ωB97X-D3(BJ) predicts that gaseous ZnEtPh⁻ (doublet, anion of: ethyl(phenyl)zinc) (remark: the ion is at best metastable) has a zero-point energy of 4.167 eV.
r2SCAN gives β1-NiZn [P4/mmm] (r2SCAN structure) a mean Fermi velocity of 8.37 ×10⁵ m/s.
harmonic transition-state theory on RPBE//rev-vdW-DF2 predicts that the reaction Ti(N(CH3)2)Cp(NH)* → Ti(N(CH3)2)CpN* + H* on N/Ti-terminated TiN(100) has a log10 of the forward rate constant in s⁻¹ (200 °C) of -3.1, a log10 of the forward rate constant in s⁻¹ (300 °C) of -0.3, a log10 of the forward rate constant in s⁻¹ (400 °C) of 1.7 and a log10 of the backward rate constant in s⁻¹ (300 °C, per site at unit coverages) of 6.5.
r2SCAN+rVV10 predicts that the etch step (*Ge)(*GeF)(*Si)SiF → the surface without it + SiF2(g) (SiF2 leaving, with its neighbour's F) on Si0.5Ge0.5(100)-(2×1) with its dimer atoms each bearing one F (1.22 nm² cell, Si site starting with bonds of 1.59 Å to F, 2.36 Å to another Si, and 2.39 and 2.47 Å to Ge) (remark: this method missed its lab check on barriers; for the first to leave a perfect terrace; one random arrangement of the alloy; the products lie above the transition state; the saddle covers only part of the step; the saddle may be that of another motion) has an activation barrier (from an intermediate) of 2.90 eV.
LAK on r2SCAN geometries gives an In atom (bonded to 6 O at 2.07 to 2.57 Å) in amorphous In-Ga-Zn-O (In:Ga:Zn = 2:2:1) (sample 1, generated by quenching, no defect introduced) (remark: such values missed their lab check, which had only other elements; a learned potential made the glass) a quadrupole coupling C_Q of ¹¹⁵In of 209 MHz.
r2SCAN predicts that a-In2O3 containing one V_O (mean for oxygen sites bound to 4 In) (remark: a learned potential made the glass; not checked against measurements) has an energy relative to the average O site (charge +2) of 0.06 eV.
transition-state theory on r2SCAN+rVV10 gives MoO2Cl2 adsorbed on a full inhibitor layer of acetic acid (bound by AcOH → C2H3O2* + ½ H2; 7.6 per nm²), less one molecule per cell, on bare Ru(0001) slab (cell footprint 1.57 nm², gas pressure set to 10 Pa) (remark: not checked against measurements; the adsorbed precursor is ionized, so this holds only at about one per cell; with estimated vibrations) a log10 of the equilibrium fractional coverage by the intact molecule, ignoring reactions (400 °C) of -8.2.
LDA predicts that polar orthorhombic (Pca21) ZrO2 with Ce on 12.5% of the cation sites ((111) film at +2% biaxial strain, one quasi-random Zr28Ce4O64 cell) (remark: not checked against measurements) has a lattice constant a of 5.282 Å, a lattice constant b of 5.111 Å and a lattice constant c of 5.125 Å.
PBE0-D3(BJ)//ωB97X-D3(BJ) predicts that dissociative electron ionisation of an isolated ReO2Cl2 molecule giving neutral ReO2Cl, Cl⁺ and 2 outgoing electrons (remark: not checked against measurements) has a thermochemical threshold energy at 0 K of 16.33 eV.
harmonic transition-state theory on RPBE//rev-vdW-DF2 gives SiCl* dissociation to Cl* and Si* on CoSi(100) with mixed Co/Si termination a log10 of the forward rate constant in s⁻¹ (200 °C) of 11.7, a log10 of the forward rate constant in s⁻¹ (300 °C) of 11.8, a log10 of the forward rate constant in s⁻¹ (400 °C) of 11.9 and a log10 of the backward rate constant in s⁻¹ (300 °C, per site at unit coverages) of 11.5.
PBE0-D3(BJ)/SMD//B3LYP-D4 predicts that the Si–Ge bond-breaking step for Si(OSiH3)2(GeH3)-GeH3 + HF2⁻ in aqueous solution (cluster model of the SiGe underlying the native oxide) (microsolvated by 3 extra waters, 1 mol/L etchant, associative route) (remark: this method missed its lab check; ωB97M-V's barriers for Ge and SiGe are far above those from measured etch rates) has a Gibbs energy barrier at 25 °C (largest rise from the reactants or any minimum reached first) of 55.3 kJ/mol and a log10 of the Eyring rate per bond in s⁻¹ (25 °C, 1 mol/L of etchant) of 3.1.
CCSD(T)//ωB97X-D3(BJ) gives the process CF3NO(g) + e⁻ → CF3N⁺(g, rearranged) + O(g) + 2e⁻ (parent molecule: trifluoronitrosomethane) a thermochemical threshold energy at 0 K of 16.37 eV.
B2GP-PLYP-D3(BJ)//ωB97X-D3(BJ) predicts that the gas-phase DEA reaction HfHCl3 + e⁻ → HfHCl2⁻ + Cl (remark: not checked against measurements) has a thermochemical threshold energy at 0 K of 4.37 eV.
HSE06 gives C_P in zinc blende indium(III) phosphide [F-43m, #216] (charge-state-specific ground-state geometry) a change in formation energy at a hydrostatic volume change of -1.5% (charge -1, Fermi level at the valence band top) of -149 meV, a change in formation energy at a hydrostatic volume change of +1.5% (charge -1, Fermi level at the valence band top) of 142 meV, a change in formation energy at -2% biaxial strain in the (001) plane (charge -1, Fermi level at the valence band top) of -259 meV, a change in formation energy at +2% biaxial strain in the (001) plane (charge -1, Fermi level at the valence band top) of 50 meV, a change in formation energy at -1% strain under uniaxial stress along [110] (charge -1, Fermi level at the valence band top) of -96 meV and a change in formation energy at +1% strain under uniaxial stress along [110] (charge -1, Fermi level at the valence band top) of 12 meV.
ωB97M-V/SMD//B3LYP-D4 with no outer waters predicts that the aqueous equilibrium [RuF3(H2O)3] + F⁻ ⇌ [RuF4(H2O)2]⁻ + H2O (remark: this method missed its lab check; the method's mean absolute error on like measurements is 8.1 log units) has a log10 of the binding constant at 25 °C of 12.6 and a standard Gibbs energy of reaction at 25 °C of -72.0 kJ/mol.
r2SCAN+rVV10 predicts that bis(diethylamino)silane adsorbed on a full inhibitor layer of aniline (bound by aniline → C6H6N* + ½ H2; 2.0 per nm²), less one molecule per cell, on bare W(110) slab (A = 1.48 nm² per cell) (remark: not checked against measurements) has a molecular adsorption energy (negative if bound) of -4.09 eV.
binary-encounter-Bethe (BEB) theory on Hartree-Fock orbitals with an ωB97M-V threshold gives gaseous BMe(OH)2 (name: dihydroxy(methyl)borane) (remark: not checked against measurements) an electron-impact ionization rate coefficient (Maxwellian electrons, kT = 2 eV) of 5.7e-17 m³/s, an electron-impact ionization rate coefficient (Maxwellian electrons, kT = 3 eV) of 7e-16 m³/s, an electron-impact ionization rate coefficient (Maxwellian electrons, kT = 5 eV) of 6.3e-15 m³/s and an electron-impact ionization rate coefficient (Maxwellian electrons, kT = 10 eV) of 4.2e-14 m³/s.
HSE06 ΔSCF on r2SCAN+rVV10 geometries gives a surface O atom (bonded to 3 Al; accepting an H bond from O; 3.0 Å below the adsorbate-free surface's top heavy atom) beside intact adsorbed BH3 on amorphous Al2O3 with 7.2 OH groups/nm² (adsorbed at a surface density of 0.90 × 10¹⁴ per cm²) (remark: its lab check passed, but had no case like this; one small patch, and a learned potential made the glass; the surface is metastable, as it has a lower form; a bond of the surface opens) a core-level O 1s binding energy (from the vacuum level of the adsorbate-free surface, calibrated to one measured line) of 535.90 eV and a core-level O 1s binding-energy shift (relative to the substrate's own line) of -0.09 eV.
LAK on r2SCAN geometries predicts that a Zn atom (neighbours O at 1.93, 1.95, 1.97 and 2.01 Å; nearest metal In at 3.11 Å; 2.96 Å from the defect) at interstitial H (charge 0; as H on metal; nearest metals In at 2.1 Å, In at 2.7 Å, In at 2.8 Å, Zn at 3.0 Å and In at 3.4 Å) in amorphous InGaZnO4 with a low mass density of 5.53 g cm⁻³ (remark: a learned potential made the glass; the isotropic part lacks core polarization; this form is never the stable one in HSE06) has an isotropic ⁶⁷Zn hyperfine coupling of -9.3 MHz, a principal ⁶⁷Zn hyperfine value (smallest in size) of -8.7 MHz, a principal ⁶⁷Zn hyperfine value (middle in size) of -9.3 MHz and a principal ⁶⁷Zn hyperfine value (largest in size) of -10.0 MHz.
r2SCAN+rVV10 predicts that the band of the C-H stretch of CH3 bonded to N (mixed with the antisymmetric C-H stretch of CH3 bonded to N; the 2nd highest in wavenumber of 3 such; one mode per cell) at the reacting site after the step N-H* + Hf(NMe2)4 → N-Hf(NMe2)3* + HNMe2 on NH2/H-terminated AlN(10-10) (one NH2 on each surface Al, one H on each surface N) (in-plane cell area of 0.9 nm²) (remark: noisy force constants; the product may have lower forms) has a harmonic wavenumber of 2954 cm-1, an anharmonic wavenumber (Morse estimate) of 2824 cm-1 and a harmonic wavenumber with D in place of H of 2178 cm-1.
r2SCAN+rVV10 + harmonic transition-state theory on rescaled rev-vdW-DF2 geometries and vibrations gives inward migration of H at the C54-TiSi2(111) surface with Si termination (axes a < b < c, 1.5 H atoms/nm², from its most stable site up to 2.15 Å deep to that 2.15 to 4.3 Å deep, no tunneling) (remark: not checked against measurements; the clean surface is partly reconstructed) a log10 of the rate constant in s⁻¹ (200 °C) of 8.0, a log10 of the rate constant in s⁻¹ (300 °C) of 8.9 and a log10 of the rate constant in s⁻¹ (400 °C) of 9.6.
r2SCAN ΔSCF on r2SCAN+rVV10 geometries predicts that a surface Al atom (bonded to 6 Ni and 3 Al, and to F and C of the adsorbate; 0.1 Å above the adsorbate-free surface's top heavy atom) beside reacted hexafluorobutadiene (split into 2 × F (on Al) and C4F4 (on Al and Ni)) on bare, unpassivated (110) NiAl (adsorbed at a surface density of 1.08 × 10¹⁴ per cm²) (remark: its lab check passed, but had no case like this; other products may be lower) has a core-level Al 2p3/2 binding-energy shift (relative to the substrate's own line) of 0.97 eV, an initial-state part of the Al 2p3/2 shift (relative to the substrate's own line) of 0.96 eV and a final-state (screening) part of the Al 2p3/2 shift (relative to the substrate's own line) of 0.01 eV.
LAK on r2SCAN geometries gives an O atom (bonded to 1 In and 2 Ga; to 2 In and 2 Ga without the defect; 3.04 Å from the defect) at an O vacancy (charge 0; the missing O was bonded to 1 In, 1 Ga and 2 Zn; nearest metals Zn at 1.6 Å, Ga at 1.8 Å, Zn at 1.8 Å, In at 2.9 Å and Zn at 3.4 Å) in amorphous In-Ga-Zn-O (In:Ga:Zn = 2:1:2) (remark: such values missed their lab check; a learned potential made the glass) a quadrupole coupling C_Q of ¹⁷O of 4.33 MHz.
r2SCAN on HSE06 geometries predicts that F_C in zinc blende silicon carbide (3C phase, net charge +2, total spin 1/2, approximate point group C3v) (remark: probably depends on the cell's size) has a net spin on all the C atoms of 0.18 electrons, a net spin on all the F atoms of 0.05 electrons and a net spin on all the Si atoms of 0.78 electrons.